Calculations on substitutional Si on the Ru site at the RuAl(110)/Ti(0001) coincidence interface (areal solute density 1/1.26 nm⁻², commensurate 10:18 surface cells, θ = 5.3°, ε(Ti) = -2.2%, -4.2%) with r²SCAN (remark: not checked against measurements; an idealized interface, with no sites tried inside the Ti; the conductor would break within itself first) yield a free-surface segregation energy from a substitutional site in bulk RuAl (negative if bound) (solute on the RuAl fracture surface) of -1.41 eV.
Calculations on Mn occupying Al sites at the coincidence-lattice interface of RuAl(110) against N-terminated TiN(111) (solute coverage 1 atom per 1.64 nm², 13:21 coincidence cell, 11.3° rotation, TiN strained 1.7% and -1.2%) with r²SCAN (remark: not checked against measurements; an idealized interface, with no sites tried inside the TiN; the host has moments that may be an artifact) yield a free-surface segregation energy from a substitutional site in bulk RuAl (negative if bound) (solute on the RuAl fracture surface) of -0.07 eV.